We ran PBEsol ΔSCF on r2SCAN+rVV10 geometries on an F atom (in F4S, which has no bond to the surface; bonded to S; F-S 1.68 Å; one of 2 alike) of reacted SF6 (split into F4S (with no bond to the surface) and 2 × F (on Si)) on 2×1-reconstructed Si(100) slab with both atoms of every dimer singly H-terminated (0.85 nm⁻² coverage) (remark: not checked against measurements; other products may be lower; less sure, as electrons probably drifted into a level that the hole pulls down) and found that its ΔE_B(F 1s) relative to S-bonded F in SF₆ gas is -4.32 eV. We ran r2SCAN ΔSCF on r2SCAN+rVV10 geometries on an F atom (bonded to Hf; accepting an H bond from O; one of 3 alike) of intact adsorbed HfF4 on hydroxylated alpha-phase Al₂O₃ (0001) with 15.3 × 10¹⁴ bridging OH groups per cm² (0.73 nm⁻² coverage) (remark: not checked against measurements) and found that its ΔE_B(F 1s) relative to Hf-bonded F in HfF₄ gas is -4.37 eV, its initial-state component of the F 1s binding energy shift with respect to F bound to Hf in gaseous HfF₄ is -3.23 eV and its core-hole screening part of the F 1s CLS relative to F bonded to Hf in an isolated HfF₄ molecule is -1.14 eV. When an F atom (bonded to B; one of 3 alike) of intact adsorbed BF3 on OH-terminated α-quartz SiO₂(0001) with 9.7 OH nm⁻² as geminal silanols (0.70 nm⁻² coverage) is calculated with HSE06 ΔSCF on r2SCAN+rVV10 geometries (remark: not checked against measurements), the ΔE_B(F 1s) relative to B-bonded F in BF₃ gas is -2.93 eV. We ran HSE06 ΔSCF on r2SCAN+rVV10 geometries on an F atom (bonded to Hf of the surface) of intact adsorbed ClF3 on hydroxylated monoclinic HfO₂(1̄11) surface (2.3 terminal OH/nm², 2.3 bridging OH/nm²) (0.76 nm⁻² coverage) (remark: not checked against measurements; partly dissociated, with a bond stretched by over 18%; at best metastable, as a reacted form is lower; less sure, as electrons probably drifted into a level that the hole pulls down) and found that its ΔBE(F 1s) vs. F bonded to Cl at 1.71 Å in ClF₃(g) is -2.87 eV. When an F atom (in F5W; bonded to W) of the adsorbed product of the step WF6 → WF5* + F* on clean Ru(0001) surface (0.99 nm⁻² coverage) is calculated with PBEsol ΔSCF on r2SCAN+rVV10 geometries (remark: not checked against measurements; the product may have lower forms), the F 1s CLS vs. W-bonded F in gas-phase WF₆ (WF of the adsorbate-free surface added) is -3.76 eV.